{"formula": "rhombohedral Co₂PdNi", "sg": "R3̄m", "case": "(112̄0) surface, thickness t = 6.4 Å", "xc": "PBEsol", "calculated band gap [eV]": 0.00}
{"formula": "cubic cobalt", "sg": "Fm3̄m", "case": "(111) surface, thickness t = 10.0 Å", "xc": "WC", "average DOS within approximately ±0.2 eV of the Fermi level [states/eV per atom]": 1.128, "spin polarization near EF [%]": -72.38, "maximum site-projected spin moment [μB]": 1.758}
{"formula": "SnScSbTe₄", "case": "neutral tin on the antimony site (Sn_Sb) in a sheet, 28-atom cell, chemical potentials of the pure elements", "xc": "PBE", "remark": "doubtful: it includes the strain energy of another functional's geometry", "defect formation enthalpy ΔHf [eV]": -0.29}
{"formula": "ZrTiO4", "sg": "P2/c", "case": "(001) surface, 5.1 Å film", "xc": "PBEsol", "γ_surf [J m-2]": 1.10}
{"formula": "Sn₂ScBiSb₂Te₈", "case": "2D slab", "xc": "PBEsol", "formation enthalpy [eV per atom]": -0.35}
{"formula": "Fe3Sn", "sg": "Fm-3m", "case": "(110) surface, 4.2 Å film", "xc": "SevenNet-0 (machine-learned potential)", "γ_surf [J m-2]": 1.14}
{"formula": "B11 TiCu", "case": "(001) surface, thickness t = 17.5 Å", "xc": "PBE", "electron work function [eV]": 4.16}
{"formula": "monoclinic ZrTi₄N₅", "sg": "C2/m", "case": "neutral titanium vacancy (V_Ti) (site 2 of 2), 30-atom cell, chemical potentials of the pure elements", "xc": "revTPSS", "remark": "doubtful: it includes the strain energy of another functional's geometry", "defect formation enthalpy ΔHf [eV]": 3.52}
{"formula": "wurtzite GeC", "sg": "P63mc", "case": "Co substituting for Ge, 1 in 24", "xc": "r2SCAN", "net μ_spin per cell [μB]": 1, "maximum site-projected spin moment [μB]": 0.791}
{"formula": "beta-quartz-type beryllium fluoride", "xc": "PBE+D3(BJ)", "remark": "doubtful", "mh* (harmonic average over directions) [m0]": 5.008}
{"formula": "ZrTi₂Se₆", "case": "2D slab", "xc": "GFN1-xTB (tight binding)", "remark": "doubtful: the cell and its end members may not have kept one structure", "mixing energy relative to isostructural TiSe₂ and ZrSe₂ sheets [meV atom⁻¹]": -77.26}
{"formula": "orthorhombic niobium(V) oxide", "sg": "Pmmn", "case": "(010) surface, thickness t = 6.4 Å", "xc": "PBE", "γ_surf [J m-2]": 0.61}
{"formula": "Bi2TeSe2", "sg": "C2/m", "measured": "Bi2TeSe2 (R-3m): formation enthalpy = -128 kJ/mol", "xc": "PBE+D4", "formation enthalpy [eV per atom]": -0.33}
{"formula": "monoclinic In₅GaSe₆", "sg": "Cm", "case": "2D slab, 1 ML", "xc": "r2SCAN+D3(BJ)", "formation enthalpy [eV per atom]": -0.60}
{"formula": "Cd", "sg": "Fm-3m", "case": "(001) surface, 13.5 Å film", "xc": "PBE", "average nearest-neighbor distance [angstrom]": 3.179, "film thickness t from the outermost nuclear positions [angstrom]": 11.42, "shortest interatomic distance [angstrom]": 3.173}
{"formula": "C16 Zr₂Fe", "case": "neutral iron self-interstitial (Feᵢ), 24-atom supercell, Fe-rich conditions", "xc": "PBE", "remark": "doubtful: it includes the strain energy of another functional's geometry", "defect formation enthalpy ΔHf [eV]": 1.37}